r2SCAN+rVV10 run on bare Pt(111) surface, N atom (in NH2; bonded to 2 H, and to 2 Pt of the surface) of the adsorbed product of the step NH3 → NH2* + H* (NH3 dissociates at a bond to H), surface concentration Γ = 0.94 nm⁻² (remark: the program warned about the relaxation's electronic state; the product may have lower forms) finished: shortest bond length N-H = 1.01 Å, longest bond length N-H = 1.02 Å, bond length N-Pt (to the surface) = 2.06 Å, height above the adsorbate-free surface's top heavy atom = 1.6 Å
DFT-r2SCAN run on Cu (Fm-3m), cleavage through a sheet of Sc on Cu sites in the (100) plane, 3.92 Sc per nm² or 1 per 4 primitive cells of the plane, neutral cell, cut between atomic planes 1.79 Å apart, with Sc in the crystal before cleaving finished: Bader charge of Sc = 1.48 e, shortest Sc-Cu distance = 2.527 Å, expansion normal to the sheet = 0.29 Å
rev-vdW-DF2 run on (101) surface of α-cristobalite SiO2 with 4.9 Q³ silanols/nm², band of the Si-O stretch of OH bonded to Si (mixed with the motion of the slab's own bonds; one mode per cell) at the reacting site before the step O-HfBr3* + H2S → O-HfBr2(SH)* + HBr (earlier: HfBr4 binds at O-H and loses Br as HBr), 1.6 nm² per periodic cell (remark: such values missed their lab check in r2SCAN+rVV10) finished: harmonic wavenumber = 937 cm-1
HSE06 on r2SCAN geometries run on a-InGaZnO4 (cooling rate 3 K/ps), O atom (bonded to 1 In, 1 Ga and 1 Zn; 3.30 Å from the defect) at an O vacancy with one H 2.1 Å away (charge -1; as H on metal; the missing O was bonded to 2 In, 1 Ga and 1 Zn; the metals nearest to the vacant site are In at 1.3 Å, In at 2.1 Å, Ga at 2.3 Å, Zn at 2.7 Å and Ga at 3.4 Å) (remark: such values missed their lab check; a learned potential made the glass; metals trap two of the electrons, and in HSE06 such forms are almost never as stable as charge +1) finished: quadrupole coupling C_Q of ¹⁷O = 4.56 MHz
LAK on r2SCAN geometries run on InP (F-43m) with Sc on 3.12% of the In sites (6.1×10²⁰ cm⁻³), periodic array of neutral dopants, at the undoped r2SCAN+rVV10 lattice, no spin-orbit coupling (remark: not checked against measurements) finished: mean energy of the Sc d level in the conduction band (above the valence band edge) = 2.48 eV, bottom of the Sc d level in the conduction band (above the valence band edge) = 2.29 eV, top of the Sc d level in the conduction band (above the valence band edge) = 2.74 eV, filling of the Sc d level in the conduction band = 0.0 %, share on Sc of the Sc d level in the conduction band = 54 %
PBEsol ΔSCF on r2SCAN geometries run on monoclinic HfO2(010) between W(110) electrodes with 5.6 more O per nm², O atom (bonded to 2 W at 2.08 to 2.23 Å, 1 Hf at 2.17 Å and 1 La at 2.79 Å; bonded to the added La; 1.7 Å into the monoclinic HfO2(010) from the electrode's outer plane) at La on Hf's site (2.7 Å into the monoclinic HfO2(010) from the electrode's outer plane) in a stack (remark: atoms' shifts narrowly missed their lab check; one small model of the interface; includes a wider rearrangement of the stack; atoms move off their sites; the oxide's binding energies are probably too high) finished: core-level O 1s binding energy (from the Fermi level, calibrated to one measured line) = 530.56 eV
LAK on r2SCAN geometries run on a-In–Ga–Zn–O with cation ratio In:Ga:Zn = 1:3:6, Zn atom (bonded to 4 O; 3.90 Å from the defect) at an O vacancy (charge +2; the missing O was bonded to 1 Ga and 2 Zn; nearest metals Zn at 1.8 Å, Ga at 2.4 Å, Zn at 2.5 Å, Zn at 2.7 Å and Ga at 2.8 Å) (remark: such values missed their lab check; a learned potential made the glass; includes a lasting rearrangement of the glass; the sign means little, as η is near 1) finished: quadrupole coupling C_Q of ⁶⁷Zn = -18.4 MHz
r2SCAN+rVV10 run on shorted Hf0.5Zr0.5O2-based FeCAP (Pca21 phase, (111) orientation) with Rh(111) electrodes, 6 cation planes thick, ordered alloy, fcc Rh strained to fit the film, abrupt single-domain model, polarization counted from cubic fluorite, with 1/2 N added for each outermost cation at its top interface (remark: not checked against measurements; such voltages were far off in lab checks, mostly with the wrong sign) finished: built-in voltage (top electron barrier minus bottom, at zero displacement field) = 0.38 V
DFT-HSE06 run on Mg3CdTe4 (P-43m), Ta_Cd, chemically ordered alloy finished: zero phonon line (hole capture at charge 0) = 2.13 eV, relaxation energy (hole capture at charge 0) = 0.24 eV, mean phonon energy (hole capture at charge 0) = 27 meV, lower bound on the Huang Rhys factor (hole capture at charge 0) = 8.8, classical barrier to nonradiative capture (hole capture at charge 0) = 3.80 eV, emission peak if radiative (hole capture at charge 0) = 1.90 eV
DFT-HSE06 run on Al4Sb3As (P-43m), Si_Sb, chemically ordered alloy (remark: spin-orbit coupling matters here, and is left out; may be too deep; not checked against measurements) finished: transition level above valence band (0/-1) = 0.19 eV, transition level below conduction band (0/-1) = 1.24 eV
DFT-HSE06 run on 4H-SiC, Ru_Si, 4H polytype, charge -1, spin 1/2, on the hexagonal site of Si, about Cs symmetry, nucleus: C with 4 Si at 1.88 to 1.90 Å, 4.77 Å from the atom with the most spin, mean of 2 alike finished: principal ¹³C hyperfine value (smallest in size) = 18.2 MHz, principal ¹³C hyperfine value (middle in size) = 18.3 MHz, principal ¹³C hyperfine value (largest in size) = 23.4 MHz, core-polarization part of the isotropic ¹³C hyperfine coupling = -1.44 MHz
ωB97M-V/SMD//B3LYP-D4 run on the aqueous cleavage of the Si-H bond of Si(OSiH3)(SiH3)2-H (a cluster model of silicon's native oxide) by HF with H3O⁺, 3 further explicit waters, etchant at 1 mol/L, its parts already together, associative path (remark: this method missed its lab check) finished: Gibbs energy of the reactant complex relative to the separated reactants (25 °C) = 31.1 kJ/mol, Gibbs energy of the first transition state relative to the separated reactants (Si-F forms and 2 H transfers, 25 °C) = 56.6 kJ/mol, Gibbs energy of the first intermediate relative to the separated reactants (adduct, 25 °C) = 44.6 kJ/mol, Gibbs energy of the second transition state relative to the separated reactants (H transfer, 25 °C) = 56.5 kJ/mol, Gibbs energy of the second intermediate relative to the separated reactants (adduct, 25 °C) = 55.6 kJ/mol, Gibbs energy of the third transition state relative to the separated reactants (Si-H breaks and H transfer, 25 °C) = 82.1 kJ/mol
PBEsol on HSE06 geometries run on β-Si3N4, Ag_Si, charge -2, spin 1/2, about Cs symmetry, nucleus: Si with 4 N at 1.67 to 1.74 Å, 3.06 Å from the atom with the most spin finished: net spin on the atom (in its Voronoi cell) = 0.011 electrons
rev-vdW-DF2 run on CH3CH(CH3)OH adsorbed on Ir(111) precovered with 2.9 PF3 per nm², 1.03 nm² cell finished: net Bader charge on the adsorbate = 0.12 e, work function change on adsorption = -0.74 eV, highest harmonic wavenumber of the adsorbate = 3547 cm-1
DFT-HSE06 run on SiO2 on Si0.75Ge0.25(110) strained to Si, O atom (bonded to 2 Si at 1.61 Å with an angle of 140°; 3.8 Å from the defect's centre; 3.5 Å into the amorphous SiO2 from the interface) at a Si dangling bond (backed by three Si, a centre of the Pb family) with added F (charge 0; 0.3 Å into the Si0.75Ge0.25 from the interface) in a stack (remark: one small model of the interface) finished: intrinsic-atomic-orbital (IAO) charge of O (ground state) = -0.93 e
PBEsol on rescaled r2SCAN geometries run on MoSi2 (I4/mmm), (001) cleavage through a layer of substitutional Ru on Mo sites, C11b-type structure, Ru coverage 2.44 nm⁻² (1 per 4 in-plane primitive cells), neutral supercell, cut across a 1.33 Å interplanar gap, both faces Si-terminated (remark: not checked against measurements) finished: change in the relaxed work of separation per Ru atom (its segregation energy from the crystal to the new surface, negative if it embrittles) = -0.76 eV, relative change in the relaxed work of separation (from the pure crystal's) = -5.7 %, relaxed work of separation (both faces together) = 4.97 J/m²
HSE06 on r2SCAN+rVV10 geometries run on P42/nmc tetragonal HfO2, Gd on 6.25% of cation sites, compensating O vacancies on 1.56% of O sites, on a (001) polar-phase template at +2% epitaxial strain, in its own energetically favored orientation, one Hf30Gd2O63 quasirandom configuration (remark: not checked against measurements; the tetragonal cell is distorted, and is tetragonal only on average; 4f levels left out) finished: highest filled level relative to the polar Pca21 film's (aligned at the anions) = -0.01 eV, lowest empty level relative to the polar Pca21 film's (aligned at the anions) = 1.11 eV
DFT-HSE06 run on an N dangling bond (backed by three Ga) near the interface of Si3N4 on the polar faces of GaN, 0.9 Å into the GaN from interface 2, the N face, (000-1), of GaN against Si3N4, total charge 0, reaction: N• + H2 → N-H + H (remark: one path at one site in one model; not checked against measurements) finished: reaction energy from separated reactants to separated products = -0.21 eV
r2SCAN on HSE06 geometries run on wurtzite AlN, Mg_Al–O_N complex, charge +1, spin 1/2, about Cs symmetry, nucleus: N with 4 Al at 1.89 to 1.90 Å, 2.92 Å from the atom with the most spin, mean of 2 alike (remark: in a test radical the isotropic part was over 25% off the all-electron value) finished: isotropic ¹⁴N hyperfine coupling a = 3.44 MHz, axial ¹⁴N hyperfine coupling b (A∥ = a + 2b) = 3.40 MHz
rev-vdW-DF2//r2SCAN+rVV10 run on (110)-oriented germanium in which every top surface atom carries one H atom, etch step (*Ge)(*GeH)Ge(OH)2 + H2O(g) + H2O(g) → (*Ge)Ge(OH)3 + *GeH2 + H2O(g) (H2O breaking the Ge-Ge chain bond, with a second H2O as the proton's relay; once the site has reacted with 1 H2O), A_cell = 1.36 nm² (remark: not checked against measurements) finished: co-adsorption energy of both molecules before reaction (negative if bound) = -0.96 eV, reaction energy (from the separated reactants to the separated products) = 0.58 eV, reaction energy (from the separated reactants to the separated products, at the best site found) = 0.53 eV, reaction energy (from the separated reactants to the adsorbed products, before desorption) = 0.27 eV, desorption energy of the gaseous product = 0.31 eV
harmonic transition-state theory on RPBE//rev-vdW-DF2 run on dissociation of adsorbed CH3OH into adsorbed CH2OH and H on the Ru(0001) surface precovered with 1.9 MeCp ligands per nm², slab cell with a surface area of 1.59 nm² finished: log10 of the forward rate constant in s⁻¹ (200 °C) = 4.0, log10 of the forward rate constant in s⁻¹ (300 °C) = 5.4, log10 of the forward rate constant in s⁻¹ (400 °C) = 6.4, log10 of the backward rate constant in s⁻¹ (300 °C, per site at unit coverages) = 6.2
harmonic transition-state theory on r2SCAN+rVV10//rev-vdW-DF2 run on reaction Cu(hfac)(cod)* → Cu(hfac)* + cod* on Al-terminated θ-CuAl2(001) precovered with 15.9 Al per nm², 1.83 nm² cell, cod: 1,5-cyclooctadiene, hfac: hexafluoroacetylacetonate (remark: the same calculation in rev-vdW-DF2 missed its lab check on clean surfaces' barriers; the saddle has no imaginary mode on a rigid slab; the surface itself rearranges; may be too fast, as any rise to the separated fragments isn't counted) finished: log10 of the reaction probability per collision from the gas (300 °C) = 0.0
TASK on r2SCAN geometries run on rutile GeO2 (P42/mnm) doped with Mo on 4.17% of the Ge sites (1.5×10²¹ cm⁻³), neutral dopants in a periodic supercell, undoped r2SCAN lattice parameters, without SOC (remark: not checked against measurements) finished: calculated mean energy of the second-lowest majority-spin impurity band in the gap (above the valence band edge) = 2.26 eV, calculated bottom of the second-lowest majority-spin impurity band in the gap (above the valence band edge) = 2.24 eV, calculated top of the second-lowest majority-spin impurity band in the gap (above the valence band edge) = 2.29 eV, filling of the second-lowest majority-spin impurity band in the gap = 100 %, share on Mo of the second-lowest majority-spin impurity band in the gap = 70 %, share on Mo's neighbors of the second-lowest majority-spin impurity band in the gap = 21 %
DFT-HSE06 run on rutile TiO2 (P4_2/mnm), Os_Ti, charge 0, spin 1, about D2h symmetry, nucleus: Ti with 6 O at 1.92 to 1.97 Å, 3.59 Å from the atom with the most spin, mean of 4 alike (remark: hardly checked against measurements for such a metal) finished: isotropic ⁴⁷Ti hyperfine coupling a = 0.41 MHz, axial ⁴⁷Ti hyperfine coupling b (A∥ = a + 2b) = 0.07 MHz